Mg2InGa3O8 (R-3m), +0.8% biaxial strain in the (0001) plane; PBEsol (remark: doubtful); harmonic mean of the directional hole effective masses 1.526 m₀
monoclinic yttrium scandium indium nitride YSc2InN4 (P2/m), +1.5% equibiaxial strain in (001); MACE-MPA-0 (machine-learned potential); mean atomic volume 12.9 Å³/atom
cubic BaTiO3, -1.5% equibiaxial strain in (001); PBEsol (remark: doubtful); harmonic mean of the directional hole effective masses 1.107 m₀
orthorhombic Al4PAs2Sb (Pmm2); PBEsol; mean atomic volume 23.7 Å³/atom
L12 Pt3Ni; SevenNet-0 (machine-learned potential); mean atomic volume 14.6 Å³/atom
In2SeS (P-3m1), +1% biaxial strain in the (0001) plane; MACE-MPA-0+D3(BJ) (machine-learned potential); mean atomic volume 29.2 Å³/atom
monoclinic GeC3O8 (C2); LDA; electron effective mass 0.90 m₀
TaNbN2 (P-6m2); PBEsol; electronic density of states near the Fermi level (within about 0.2 eV) 0.189 states/eV per atom; average v_F 4.602 10⁵ m/s